{"formula": "Al5CuMoW", "sg": "P4/mmm", "case": "substitutional Ni on the Cu site, 1 in 4", "xc": "optB88-vdW", "remark": "doubtful", "electronic density of states near the Fermi level (within about 0.4 eV) [states/eV per atom]": 0.305}